When tetragonal HoRu₂Ge₂ (I4/mmm, no. 139) is calculated with PET-OMat-S (machine-learned potential), the volume is 17.8 Å³/atom. We ran DFT-PBEsol on orthorhombic ZnGeN2 (Pna21) (+3% biaxial strain in the (001) plane) and found that its mean electron effective mass is 0.16 m_e. When Ba2FeTaO6 (P4/mmm) is calculated with PET-OMat-S (machine-learned potential), the volume is 13.9 Å³/atom. We ran DFT-PBEsol on monoclinic GeSiO₄ (P2₁/c, no. 14) (under uniaxial strain of +0.5% in the [010] direction) and found that its longest distance from Ge to its first shell of neighbours is 1.898 Å and its mean transverse strain is -0.156 %. We ran DFT-r2SCAN on tetragonal Rb₂SnBrClI₄ (I4mm, no. 107) and found that its density is 4.154 g/cm³, its mean distance to the nearest neighbour is 2.996 Å, its lattice constant a is 8.224 Å, its lattice constant c is 10.79 Å and its mean distance from the Rb site to its 12 nearest neighbours is 4.016 Å. When PdCoNi6 (P4/mmm) is calculated with SevenNet-l3i5 (machine-learned potential) (remark: without LO-TO splitting), the highest zone-center phonon frequency is 284 cm-1. When Ge3SiO8 (R-3) (-1.2% biaxial strain in the (0001) plane) is calculated with SevenNet-l3i5 (machine-learned potential), the volume is 8.5 Å³/atom. We ran r2SCAN+rVV10 on Pb4SSe3 (Pmm2) (started as Pm) and found that its energy relative to the Pmm2 structure is 0.00 meV/atom. When Co (Fm-3m) (at 20 GPa) is calculated with DFT-PBEsol (remark: doubtful), the net magnetic moment is 1.59 μB/atom. Experimentally, Co (fcc, Fm-3m) at ambient pressure has a saturation moment per atom of 1.8 μB. When MgSiO3 (Cm) (-1.5% biaxial strain in the (100) plane) is calculated with SevenNet-0 (machine-learned potential) (remark: doubtful: it relaxed to a cell whose proportions differ from the given one's by over 8%), the energy relative to the unstrained cell is 3.301 meV/atom and the mean in-plane stress, positive in tension is -3.333 GPa. We ran RPBE on a free-standing 2D crystal of GeSe (in-plane εxx = εyy = +1.5%) (remark: doubtful: it relaxed to a cell whose proportions differ from the given one's by over 8%) and found that its energy relative to the unstrained cell is 2.682 meV/atom and its mean in-plane stress, positive in tension is 0.522 N/m. We ran PBE+D3(BJ) on trigonal MgPb₅Se₃Te₃ (P3m1, no. 156) and found that its formation energy is -0.39 eV/atom. When rhombohedral Ta₄NbC₅ (R-3m, no. 166) is calculated with PET-OMat-S (machine-learned potential), the elastic constant C44 is 212.1 GPa, the Poisson's ratio (Hill average) is 0.263, the longitudinal speed of sound in a polycrystal is 6.486 km/s, the transverse speed of sound in a polycrystal is 3.679 km/s and the elastic Debye temperature is 543.2 K. When trigonal Sc₃C₂Br (P-3m1, no. 164) (lattice fixed to that of Sc₃C₂Cl) is calculated with DFT-PBEsol (remark: doubtful), the hole mass (harmonic mean over directions) is 0.585 m_e. When hexagonal Ba₂CuSe₃ (P-6, no. 174) is calculated with PW91, the net magnetic moment is 0.14 μB/atom. When hexagonal Mo₂SSe₃ (P-6m2, no. 187) (under biaxial strain of -0.5% in the (0001) plane) is calculated with PBE+D3(BJ), the lattice constant a is 3.228 Å, the lattice constant c is 25.18 Å, the density is 6.736 g/cm³, the mean distance to the nearest neighbour is 2.483 Å, the shortest distance from Mo to its first shell of neighbours is 2.409 Å and the longest distance from Mo to its first shell of neighbours is 2.526 Å. We ran DFT-PBE on Sn2WO5 (C2/m) (remark: doubtful: it includes the strain energy of another functional's geometry) and found that its formation energy is -1.69 eV/atom. We ran TPSS on orthorhombic K₄ZnP₂ (C222₁, no. 20) (under biaxial strain of +4.5% in the (001) plane) and found that its mean electron effective mass is 0.26 m_e. We ran DFT-PBE on tetragonal TeMoSe₆ (P4/mmm, no. 123) and found that its density of states within about 0.2 eV of the Fermi level is 0.718 states/eV per atom. When hcp Rh (P63/mmc) is calculated with LDA (VWN), the density of states within about 0.2 eV of the Fermi level is 1.586 states/eV per atom. When tetragonal BaLaGaO₄ (I4mm, no. 107) is calculated with DFT-PBE, the mean electron effective mass is 0.65 m_e. When trigonal Ga₂AlAs₃ (P3m1, no. 156) is calculated with RPBE+D3(BJ), the hole mass (harmonic mean over directions) is 0.136 m_e. We ran DFT-PBEsol on Rb2AuMnCl6 (P-3m1) and found that its net magnetic moment is 0.41 μB/atom. When hexagonal Au₂AlBC₂ (P-6m2, no. 187) is calculated with MS2, the density of states within about 0.2 eV of the Fermi level is 0.178 states/eV per atom.